Calculated properties

## monoclinic ZrMo₂O₈ (#15), p-type carriers
r2SCAN+SOC results
Seebeck coefficient S at T = 900 K and doping concentration 1e+18 cm⁻³: 845 uV/K
Seebeck coefficient S at T = 900 K and doping concentration 1e+19 cm⁻³: 646 uV/K
Seebeck coefficient S at T = 900 K and doping concentration 1e+20 cm⁻³: 448 uV/K
Seebeck coefficient S at T = 900 K and doping concentration 1e+21 cm⁻³: 251 uV/K